transition-state theory on r²SCAN+rVV10 predicts that the reaction Ru(tmm)(CO)3 → Ru(tmm)(CO)2* + CO (Ru(tmm)(CO)3 = tricarbonyl(trimethylenemethane)ruthenium) at a full inhibitor layer of phenylphosphonic acid (bound by PhPO3H2 + OH* → PC6H6O3* + H2O; 3.4 per nm²), less one molecule per cell, on amorphous SiO2 with 4.1 OH per nm² (1.45 nm² cell, gas at 10 Pa) (remark: not checked against measurements; a higher saddle may lie on the way; an upper limit; from a constrained structure, not a true saddle; one patch of a glass that a learned potential made; the constraint may raise the top; the slab has a lower form; with estimated vibrations) has a lg(A/s⁻¹) for the forward reaction of the adsorbed reactant, T = 250 °C of 11.9 and a lg(k/s⁻¹) for the reaction starting from the adsorbed state, 250 °C of -18.8.
r²SCAN+rVV10 predicts that the reaction N-H* + HfCl4 → N-HfCl3* + HCl on β-Si3N4(0001) with 6.0 Cl and 6.0 NH per nm² (1.50 nm² cell) has an atoms-in-molecules (AIM) charge of the reacting H atom at the transition state of 0.37 e, an atoms-in-molecules (AIM) charge of the reacting Hf atom at the transition state of 2.43 e and an atoms-in-molecules (AIM) charge of the reacting Cl atom at the transition state of -0.38 e.